DFT results

NaLiPdZnO₄ (space group P2/m) by GGA-PBEsol -> shear modulus (Hill average) 41.71 GPa, Young's modulus (Hill average) 111.0 GPa, highest zone-centre vibration of the computed cell 513.0 cm⁻¹, Poisson's ratio (Hill average) 0.330, longitudinal speed of sound in a polycrystal 5.543 km/s, transverse speed of sound in a polycrystal 2.792 km/s